{"compound": "bare W(110) versus amorphous Si3N4 with 4.3 NH2 and 4.3 NH per nm²", "system": "initial uptake of W(CO)6 with no inhibitor, precursor at 10 Pa", "method": "transition-state theory on r²SCAN+rVV10 (no better than guessing on published processes)", "remark": "this method missed its lab check on sticking probabilities; first steps on ideal surfaces, not a film's selectivity; one patch of a glass that a learned potential made; the slab has a lower form; this approach missed its lab check on selectivity; uptake on W(110) may be too high", "log10 of the uptake rate on W(110) over that on Si3N4 (150 °C)": 14.0, "log10 of the uptake rate on W(110) over that on Si3N4 (250 °C)": 12.2, "log10 of the uptake rate on W(110) over that on Si3N4 (350 °C)": 11.0}